Within PET-MAD-S 1.6 (machine-learned potential), Cd2ZnF6 (P-3m1) is found to have a lowest optical-branch frequency at the BZ center (negative for an imaginary mode) of -162.4 1/cm.
Within DFT-r2SCAN, CaPbHf2O6 (#44) (biaxially strained by +3% in the (100) plane) is found to have a lowest optical-branch frequency at the BZ center (negative for an imaginary mode) of -43.07 1/cm, an average electronic part of the relative permittivity of 4.927 and a static refractive index n(0) averaged over directions of 2.220.